First-principles data

[HSE06] (110)-oriented RhMnTe surface (F-43m), film thickness 10.7 Å: E_vac − EF = 4.5 eV
[HISS] Ba2LaNbO6 (C2/m), Bi substituting for Nb, 1 in 4: theoretical largest eigenvalue gap in the neighborhood of the Fermi level = 4.803 eV, theoretical gap between the highest occupied and lowest unoccupied levels = 4.803 eV